Simulation summary

| Compound | Space group | System | Theory | Remark | Result |
|---|---|---|---|---|---|
| interstitial H in amorphous InGaZnO₄ (cooling rate of 270 × 10¹² K/s) | - | - | HISS | a learned potential made the glass; the activation energy is too high, to judge by measurements | standard deviation over samples of the long-range migration barrier from the deepest site (charge +1) 0.16 eV |
| dissociative (e,2e) reaction of gas-phase SnCl₃(OH) leading to neutral SnCl₂(OH) and the Cl⁺ ion | - | - | CCSD(T)//ωB97X-D3(BJ) | not checked against measurements | thermochemical threshold energy at 0 K 16.55 eV |
| an N dangling bond (backed by two Si) near the interface of Si2N2O on Si(001) | - | 0.9 Å into the amorphous Si2N2O from interface 1, total charge 0, reaction: N• + H2 → N-H + H | HSE06 + transition-state theory with a kT/h prefactor | one path at one site in one model; the dangling bond's spin starts on another atom; the released atom ends up bonded, not free; an end point may not be fully relaxed; more than one step, with one saddle converged; not checked against measurements | log10 of the zero-point-corrected forward rate per second (at 125 °C) 1.5; log10 of the zero-point-corrected forward rate per second (at 400 °C) 6.4 |
| Rh (rhodium metal) | Fm3̄m | Zr substituting for Rh at the unstable stacking fault for 1/6[112̄] slip on (111) | DFT (r2SCAN) | - | Bader charge of Zr (on the site nearest the fault plane) 1.72 e; distance from Zr to its nearest atom (on the site nearest the fault plane) 2.663 Å; Bader charge of Zr (far from the fault) 1.72 e; distance from Zr to its nearest atom (far from the fault) 2.71 Å; relaxation volume (far from the fault) 6.2 Å³ |
| gas-phase reaction ScCl3(NMe3) → ScCl3 + NMe3 | - | - | ωB97M(2)//PBE0-D3(BJ) | not checked against measurements | bond dissociation enthalpy at 298 K 184.0 kJ/mol |
| hydroxylated m-HfO₂(1̄11) with terminal and bridging OH coverages of 2.3 and 2.3 nm⁻² | - | surface Hf atom (bonded to 6 O, and to O of the adsorbate; 1.9 Å below the adsorbate-free surface's top heavy atom; one of 2 alike) beside intact adsorbed tricarbonyl(2,3-dimethylbutadiene)ruthenium, at a coverage of 0.76/nm² | r2SCAN ΔSCF on r2SCAN+rVV10 geometries | its lab check passed, but had no case like this; its calibration, in a metal, may not carry over; less sure for a transition metal in a compound | core-level Hf 4f7/2 binding energy (from the vacuum level of the adsorbate-free surface, calibrated to one measured line) 21.48 eV |
| the reaction CH2CH* → C2H2* + H* on Mo/Si-terminated tetragonal MoSi2(110) | - | - | optB88-vdW//rev-vdW-DF2 | not checked against measurements | reaction energy (each species adsorbed separately) -0.38 eV |
| dissociation of an isolated BHBr molecule into BBr and H⁻ upon capture of a free electron | - | - | ωB97M-V//ωB97X-D3(BJ) | not checked against measurements | thermochemical threshold energy at 0 K 1.92 eV |